Computed values

formula & system & theory & shortest O–Y bond length [angstrom] & maximum O–Y bond length [angstrom] \\
\hline
C-type (bixbyite) Y$_{2}$O$_{3}$(111) without adsorbates & surface O atom (bonded to 4 Y; 1.6 Å below the surface's top heavy atom; one of 12 alike) & r2SCAN+rVV10 & 2.24 & 2.40 \\